With r²SCAN+rVV10, we obtain for the band of the antisymmetric C-H stretch of CH3 bonded to Si (6 modes per cell) at the reacting site before the step O-SiMe3* + Si2Cl6 → O-Si(SiCl3)Cl2* + SiMe3Cl (earlier: SiMe3(NMe2) binds at O-H and loses NMe2 as HNMe2; SiCl3 = trichlorosilyl) on (101) surface of α-cristobalite SiO2 with 4.9 Q³ silanols/nm² (supercell cross-section 1.6 nm²) a mean length of the stretching bonds of 1.095 Å and a Cartesian force constant between the bond's two atoms (along the bond) of 30.0 eV/Å².